r²SCAN ΔSCF gives an O atom (of a hydroxyl; neighbours Zn at 2.04 Å (which has 4 O), Zn at 2.08 Å (4 O), Zn at 2.15 Å (4 O); H at 0.983 Å; 0.98 Å from the defect) at interstitial H (charge +1; as a hydroxyl; nearest metals Zn at 2.4 Å, Zn at 2.5 Å, Zn at 2.5 Å, Ga at 3.0 Å and Zn at 3.0 Å) in amorphous Ga-Zn oxide (Ga:Zn = 1:1) (remark: a learned potential made the glass; without the cell's charged background, about 0.2 eV higher per unit of positive charge) an O 1s core-level binding energy shift relative to the O average in the defect-free film of 1.50 eV.
HSE06 ΔSCF on r²SCAN+rVV10 geometries gives an O atom (in HO2; bonded to O, and to C of the surface) of reacted O2 (turned into HO2 (with H from the slab, on C)) on (101) face of alpha-cristobalite (SiO$_{2}$) bearing 4.9 OCH$_{3}$ groups per square nanometer (0.61 nm⁻² coverage) (remark: not checked against measurements; other products may be lower; less sure, as electrons probably drifted into a level that the hole pulls down) a shift in O 1s core ionisation energy relative to oxygen attached to 2 H in H$_{2}$O gas of -1.07 eV.
r²SCAN ΔSCF gives an O atom (neighbours In at 2.07 Å (which has 5 O), In at 2.10 Å (6 O), In at 2.10 Å (5 O)) in amorphous In-Ga-Zn oxide (In:Ga:Zn = 3:1:1) (defect-free, quenched sample 5) (remark: not checked against measurements; a learned potential made the glass) an O 1s core-level binding energy shift relative to the O average in the defect-free film of -0.62 eV.
r²SCAN ΔSCF gives an O atom (of a hydroxyl; neighbours Ga at 1.99 Å (which has 5 O), Ga at 2.04 Å (5 O), Ga at 2.04 Å (5 O); H at 1.011 Å; 1.01 Å from the defect) at interstitial H (charge -1; as a hydroxyl; nearest metals Ga at 2.4 Å, Ga at 2.5 Å, Ga at 2.6 Å, Ga at 2.6 Å and Ga at 2.9 Å) in amorphous Ga2O3 (remark: a learned potential made the glass; metals trap two of the electrons; includes a lasting rearrangement of the glass; without the cell's charged background, about 0.2 eV higher per unit of positive charge) an O 1s core-level binding energy shift relative to the O average in the defect-free film of 0.18 eV.
r²SCAN ΔSCF on HSE06+D3(BJ) geometries gives an O atom (bonded to 3 Hf at 2.02 to 2.25 Å; 1.9 Å from the defect's centre; 4.9 Å into the amorphous HfO2 from the interface) at an O vacancy (charge +2; 5.1 Å into the amorphous HfO2 from the interface) in a stack of amorphous HfO$_{2}$ film on a monolayer of MoS$_{2}$ (remark: atoms' shifts narrowly missed their lab check; one small model of the interface; includes a wider rearrangement of the stack) a ΔE$_{B}$(O 1s) relative to the same atom in the defect-free system of 0.63 eV.
LAK ΔSCF on r²SCAN geometries gives an O atom (neighbours Ga at 1.85 Å (which has 4 O), Ga at 1.94 Å (5 O), In at 2.20 Å (6 O)) in amorphous In-Ga-Zn oxide (In:Ga:Zn = 1:2:1) (defect-free, quenched sample 6) (remark: not checked against measurements; a learned potential made the glass) an O 1s core-level binding energy shift relative to the O average in the defect-free film of -0.26 eV.
r²SCAN ΔSCF gives an O atom (neighbours Ga at 1.85 Å (which has 4 O), Zn at 2.02 Å (4 O), Zn at 2.07 Å (4 O), Zn at 2.15 Å (5 O)) in gallium zinc oxide (amorphous, 1 Ga per 2 Zn) (quenched structure 3, no defects) (remark: not checked against measurements; a learned potential made the glass) an O 1s core-level binding energy shift relative to the O average in the defect-free film of 0.11 eV.
LAK ΔSCF on r²SCAN geometries predicts that an O atom (neighbours In at 2.05 Å (which has 4 O), In at 2.12 Å (6 O), In at 2.15 Å (6 O); 2.65 Å from the defect) at interstitial H (charge -1; as H on metal; nearest metals In at 2.0 Å, In at 2.1 Å, In at 2.1 Å, In at 2.4 Å and In at 4.0 Å) in indium gallium oxide (amorphous, 3 In per 1 Ga) (remark: not checked against measurements; a learned potential made the glass; usually not the lowest form at this charge; without the cell's charged background, about 0.2 eV higher per unit of positive charge) has an O 1s core-level binding energy shift relative to the O average in the defect-free film of -0.13 eV.
PBEsol ΔSCF on HSE06 geometries predicts that an O atom (bonded to 1 Si at 1.57 Å and 1 Al at 1.90 Å with an angle of 151°; bonded to the added Si; 0.4 Å into the amorphous Al2O3 from the interface) at a Ga dangling bond (backed by two As and one O) with Si in place of the Ga (charge +2; 0.9 Å into the In0.5Ga0.5As from the interface) in a stack of Al$_{2}$O$_{3}$ on the cation-terminated (001) face of In$_{0.5}$Ga$_{0.5}$As (remark: atoms' shifts narrowly missed their lab check; one small model of the interface; the alloy is an ordered stand-in; includes a wider rearrangement of the stack; the defect has rebonded away from its first site) has an O 1s binding energy shift relative to the average inside the defect-free amorphous Al$_{2}$O$_{3}$ of 0.22 eV, a ΔE$_{init}$(O 1s) relative to the mean binding energy inside defect-free a-Al$_{2}$O$_{3}$ of 1.65 eV and a ΔBE(O 1s), final-state component, w.r.t. avg. BE inside defect-free a-Al$_{2}$O$_{3}$ of -1.43 eV.
LAK ΔSCF on r²SCAN geometries gives an O atom (bonded to 3 Hf at 2.02 to 2.22 Å; 2.6 Å from the defect's centre; 3.7 Å into the monoclinic HfO2(010) from the electrode's outer plane) at interstitial O (1.9 Å into the monoclinic HfO2(010) from the electrode's outer plane) in a stack of monoclinic HfO2(010) between Pt(111) electrodes (remark: atoms' shifts narrowly missed their lab check; one small model of the interface) a ΔE$_{B}$(O 1s) relative to the same atom in the defect-free system of -0.32 eV.
HSE06 ΔSCF on r²SCAN geometries predicts that the vacancy-Sc pair (V$_{O}$–Sc$_{Hf}$) in baddeleyite-type HfO$_{2}$ (charge +1, on the O site with 3 Hf at 2.04 to 2.14 Å, atom: O with 2 Hf at 2.00 to 2.10 Å and 1 Sc at 2.14 Å, 2.1 Å from the defect) (remark: such values missed their lab check) has a ΔE$_{B}$(O 1s) relative to the same site in the perfect lattice of 0.21 eV and a ΔE$_{B}$(O 1s) relative to the perfect-crystal O site average of -0.05 eV.
r²SCAN ΔSCF gives the O atom (of those within 4 Å) whose 1s level changes most at an O vacancy holding two H (charge 0) in indium zinc oxide (amorphous, 2 In per 1 Zn) (remark: not checked against measurements; a learned potential made the glass; some sites aren't minima in HSE06; some sites include a lasting rearrangement of the glass) a ΔE$_{B}$(O 1s) relative to the O average in the defect-free film (mean of 8 sites) of -0.26 eV, a ΔBE(O 1s) relative to the O mean in the defect-free film (min of 8 sites) of -0.85 eV, a highest of 8 site-resolved oxygen 1s binding-energy shifts, with the oxygen mean in the defect-free film taken as zero of 0.31 eV and an intersite spread in the chemical shift of the O 1s photoelectron binding energy (1σ, 8 sites) of 0.37 eV.
PBEsol ΔSCF on HSE06 geometries predicts that an O atom (bonded to 3 Al at 1.81 to 1.96 Å; 4.8 Å from the defect's centre; 4.0 Å into the amorphous Al2O3 from the interface at the C face (000-1) of 4H-SiC) at an O vacancy (charge 0; 1.8 Å into the amorphous Al2O3 from the interface at the C face (000-1) of 4H-SiC) in a stack of Al$_{2}$O$_{3}$ layer on the 4H-SiC(0001) surface (remark: atoms' shifts narrowly missed their lab check; one small model of the interface) has an O 1s binding energy shift relative to the average inside the defect-free amorphous Al$_{2}$O$_{3}$ of -0.01 eV, a ΔE$_{init}$(O 1s) relative to the mean binding energy inside defect-free a-Al$_{2}$O$_{3}$ of 0.31 eV and a ΔBE(O 1s), final-state component, w.r.t. avg. BE inside defect-free a-Al$_{2}$O$_{3}$ of -0.32 eV.
LAK ΔSCF on r²SCAN geometries predicts that an O atom (neighbours In at 2.08 Å (which has 5 O), In at 2.09 Å (5 O), In at 2.15 Å (5 O)) in indium gallium oxide (amorphous, 1 In per 2 Ga) (quenched structure 3, no defects) (remark: not checked against measurements; a learned potential made the glass) has an O 1s core-level binding energy shift relative to the O average in the defect-free film of -0.67 eV.
LAK ΔSCF on r²SCAN geometries gives an O atom (neighbours Ga at 1.87 Å (which has 4 O), Ga at 1.89 Å (4 O), Ga at 1.92 Å (5 O)) in amorphous Ga-Zn oxide (Ga:Zn = 2:1) (defect-free, quenched sample 6) (remark: not checked against measurements; a learned potential made the glass) an O 1s core-level binding energy shift relative to the O average in the defect-free film of 0.50 eV.
r²SCAN ΔSCF on HSE06 geometries gives an O atom (bonded to 3 Hf at 2.04 to 2.16 Å; 5.1 Å from the defect's centre; 5.8 Å into the amorphous HfO2 from the other interface) at an O vacancy (charge -2; spin moment 2 μB; 5.1 Å into the amorphous HfO2 from the interface) in a stack of bilayer of a-HfO$_{2}$ on top of a-Al$_{2}$O$_{3}$ (remark: atoms' shifts narrowly missed their lab check; one small model of the interface; the mean of any spin-split line; includes a wider rearrangement of the stack) a ΔE$_{B}$(O 1s) relative to the same atom in the defect-free system of -0.34 eV.
HSE06 ΔSCF on r²SCAN geometries gives an O atom (neighbours In at 2.14 Å (which has 5 O), In at 2.20 Å (5 O), In at 2.25 Å (4 O), In at 2.40 Å (6 O); 2.35 Å from the defect) at an O vacancy holding one H (charge -1; as H on metal; the missing O was bonded to 2 In and 1 Ga; nearest metals Ga at 1.5 Å, In at 2.0 Å, In at 2.6 Å, In at 3.2 Å and Ga at 3.2 Å) in indium gallium oxide (amorphous, 2 In per 1 Ga) (remark: not checked against measurements; a learned potential made the glass; it may ionize in a larger cell; metals trap two of the electrons, and in HSE06 such forms are almost never as stable as charge +1; without the cell's charged background, about 0.2 eV higher per unit of positive charge) an O 1s core-level binding energy shift relative to the O average in the defect-free film of 0.04 eV.
HSE06 ΔSCF gives an O atom (bonded to 1 H at 0.98 Å and 2 Zr at 2.21 to 2.31 Å; bonded to the added H; 5.4 Å into the amorphous ZrO2 from the interface) at interstitial H (charge +1; 5.1 Å into the amorphous ZrO2 from the interface) in a stack of bilayer of a-ZrO$_{2}$ on top of a-Al$_{2}$O$_{3}$ (remark: atoms' shifts narrowly missed their lab check; one small model of the interface; includes a wider rearrangement of the stack) an O 1s binding energy shift relative to the average inside the defect-free amorphous ZrO$_{2}$ of 1.37 eV.
r²SCAN ΔSCF predicts that an O atom (neighbours Ga at 1.87 Å (which has 4 O), In at 2.14 Å (4 O), In at 2.15 Å (5 O); 3.89 Å from the defect) at interstitial H (charge -1; as H on metal; nearest metals In at 1.8 Å, In at 2.3 Å, Ga at 2.4 Å, Ga at 2.7 Å and Ga at 3.1 Å) in amorphous In-Ga-Zn-O (In:Ga:Zn = 1:3:2) (remark: not checked against measurements; a learned potential made the glass; usually not the lowest form at this charge; includes a lasting rearrangement of the glass; without the cell's charged background, about 0.2 eV higher per unit of positive charge) has an O 1s core-level binding energy shift relative to the O average in the defect-free film of -0.06 eV.
r²SCAN ΔSCF predicts that the Na-Na pair (Na$_{Cu}$–Na$_{Cu}$) in cuprite Cu$_{2}$O (charge 0, atom: O with 3 Cu at 1.83 to 1.86 Å and 2 Na at 2.20 to 2.41 Å, 1.8 Å from the defect) (remark: such values missed their lab check) has an O 1s core-level shift (CLS) referenced to the ideal bulk crystal of -0.63 eV, an initial-state component of the oxygen 1s XPS chemical shift, referenced to the defect-free host of -0.69 eV and a final-state relaxation contribution to the O 1s BE shift from the perfect-lattice value of 0.06 eV.
HSE06 ΔSCF on r²SCAN geometries gives an O atom (neighbours Ga at 1.81 Å (which has 4 O), In at 2.15 Å (6 O), In at 2.17 Å (4 O); 2.85 Å from the defect) at an O vacancy holding one H (charge -1; as H on metal; the missing O was bonded to 2 In, 1 Ga and 1 Zn; nearest metals Ga at 2.1 Å, In at 2.1 Å, Zn at 2.5 Å, In at 2.5 Å and In at 3.6 Å) in amorphous In-Ga-Zn-O (In:Ga:Zn = 3:2:1) (remark: not checked against measurements; a learned potential made the glass; metals trap two of the electrons, and in HSE06 such forms are almost never as stable as charge +1; includes a lasting rearrangement of the glass; without the cell's charged background, about 0.2 eV higher per unit of positive charge) an O 1s core-level binding energy shift relative to the O average in the defect-free film of -0.59 eV.
RPBE ΔSCF on r²SCAN+rVV10 geometries predicts that an O atom (in HO2; bonded to H and O, and to Ti of the surface; donating an H bond to N) of reacted O3 (split into HO2 (with H from the slab, on Ti) and O (on Ti)) on (111) face of TiN with NH filling all positions of the missing next nitrogen layer (1.08 nm⁻² coverage) (remark: not checked against measurements; an idealized termination; other products may be lower) has an O 1s XPS BE shift (ref. O bonded to O in O$_{3}$ gas, adsorbate-free surface WF added) of -6.64 eV.
r²SCAN ΔSCF predicts that the W-La pair (W$_{Hf}$–La$_{Hf}$) in HfZrO$_{4}$ (hafnium zirconium oxide) (space group Pc) (polar orthorhombic phase, Hf and Zr in alternate (001) planes, charge +1, atom: O with 1 W at 1.81 Å, 1 Zr at 2.34 Å and 1 La at 2.49 Å, 1.8 Å from the defect) (remark: such values missed their lab check) has a ΔE$_{B}$(O 1s) relative to the same site in the perfect lattice of 1.18 eV, a ΔE$_{B}$(O 1s) relative to the perfect-crystal O site average of 0.96 eV, an O 1s BE shift due to initial-state effects, relative to the same lattice site in the pristine bulk of 1.59 eV and a core-hole screening component of the oxygen 1s XPS chemical shift vs. the same crystallographic site in the defect-free crystal of -0.41 eV.
PBEsol ΔSCF on r²SCAN+rVV10 geometries predicts that an O atom (bonded to C and Al, and to Si of the surface) of intact adsorbed AlMe2(OiPr) on clean (010)-oriented NiSi surface (Pnma convention, b shorter than a and c) (0.44 nm⁻² coverage) (remark: not checked against measurements; the thin slab distorts; the surface is metastable, as it has a lower form; at best metastable, as a reacted form is lower) has a core-level O 1s binding-energy shift (relative to O bonded to C and Al in gaseous AlMe2(OiPr), after adding the adsorbate-free surface's work function) of 0.48 eV.
PBEsol ΔSCF on r²SCAN geometries predicts that the O-Al pair (O$_{i}$–Al$_{Y}$) in cubic Y$_{2}$O$_{3}$ (space group Ia$\bar{3}$) (charge +2, on the Y site with 6 O at 2.25 to 2.33 Å, atom: O with 2 O at 1.46 to 1.47 Å and 1 Al at 1.93 Å, part of the defect) (remark: such values missed their lab check; less sure, as charge may have moved towards the hole) has an O 1s core-level shift (CLS) referenced to the ideal bulk crystal of 6.26 eV.
r²SCAN ΔSCF on r²SCAN+rVV10 geometries predicts that a surface O atom (bonded to O and 4 La; 2.2 Å below the adsorbate-free surface's top heavy atom) beside reacted F2 (split into 2 × F (on La)) on hexagonal La$_{2}$O$_{3}$ with a bare (0001) surface (0.83 nm⁻² coverage) (remark: its lab check passed, but had no case like this; the substrate's O line converged slowly; other products may be lower; a little less sure, as it converged slowly) has an O 1s BE shift from the substrate signal of 3.04 eV and an O 1s final-state shift vs. the substrate line of 0.40 eV.
HSE06 ΔSCF predicts that an O atom (bonded to 2 Si at 1.61 to 1.68 Å with an angle of 148°; 3.4 Å from the defect's centre; 0.5 Å into the amorphous SiO2 from the interface) at a Si dangling bond (backed by two Si and one Ge) (charge -1; 0.6 Å into the Si0.75Ge0.25 from the interface) in a stack of nitrided SiO$_{2}$ on Si$_{0.75}$Ge$_{0.25}$(110) pseudomorphically strained to Si (remark: atoms' shifts narrowly missed their lab check; one small model of the interface) has an O 1s binding energy shift relative to the average inside the defect-free amorphous SiO$_{2}$ of -1.25 eV.
HSE06 ΔSCF on r²SCAN geometries gives an O atom (neighbours In at 2.09 Å (which has 5 O), In at 2.18 Å (6 O), In at 2.22 Å (6 O), In at 2.27 Å (6 O)) in In$_{2}$O$_{3}$ (amorphous) (quenched structure 7, no defects) (remark: not checked against measurements; a learned potential made the glass) an O 1s core-level binding energy shift relative to the O average in the defect-free film of -0.04 eV.
r²SCAN ΔSCF on HSE06 geometries predicts that an O atom (bonded to 1 C at 1.42 Å and 1 Si at 1.62 Å with an angle of 138°; 3.0 Å from the defect's centre; 0.6 Å into the amorphous SiO2 from the interface at the C face (000-1) of 4H-SiC) at interstitial H (charge +1; 0.2 Å into the amorphous SiO2 from the interface at the C face (000-1) of 4H-SiC) in a stack of nitrided SiO2 on the polar faces of 4H-SiC (remark: atoms' shifts narrowly missed their lab check; one small model of the interface) has an O 1s binding energy shift relative to the average inside the defect-free amorphous SiO$_{2}$ of 0.16 eV.
RPBE ΔSCF on r²SCAN+rVV10 geometries predicts that an O atom (bonded to C, and to 2 W of the surface) of intact adsorbed RuCpEt(CO)2 on bare W(110) slab (0.88 nm⁻² coverage) (remark: not checked against measurements) has a core-level O 1s binding-energy shift (relative to O bonded to C in gaseous RuCpEt(CO)2, after adding the adsorbate-free surface's work function) of -2.43 eV.
r²SCAN ΔSCF on HSE06 geometries predicts that an O atom (bonded to 1 Al at 1.88 Å and 2 Ge at 1.91 to 1.92 Å; 4.2 Å from the defect's centre; 0.6 Å into the amorphous Al2O3 from the interface) at a Ge dangling bond (backed by three Ge) with N in place of the Ge (charge -1; spin moment 1 μB; 1.2 Å into the Ge from the interface) in a stack of (001)Ge/Al$_{2}$O$_{3}$ structure (remark: atoms' shifts narrowly missed their lab check; one small model of the interface; the mean of any spin-split line) has a ΔE$_{B}$(O 1s) relative to the same atom in the defect-free system of -0.26 eV.
PBEsol ΔSCF on HSE06 geometries predicts that an O atom (bonded to 1 Zn at 1.97 Å and 2 Hf at 2.00 to 2.18 Å; 3.5 Å from the defect's centre; 1.2 Å into the amorphous HfO2 from the interface) at an O vacancy (charge 0; 2.0 Å into the amorphous InGaZn4O7 from the interface) in a stack of amorphous HfO2 on amorphous InGaZn4O7 (remark: atoms' shifts narrowly missed their lab check; one small model of the interface; includes a wider rearrangement of the stack; atoms move off their sites) has an O 1s binding energy shift relative to the average inside the defect-free amorphous HfO$_{2}$ of 0.08 eV, a ΔE$_{init}$(O 1s) relative to the mean binding energy inside defect-free a-HfO$_{2}$ of 0.22 eV and a ΔBE(O 1s), final-state component, w.r.t. avg. BE inside defect-free a-HfO$_{2}$ of -0.14 eV.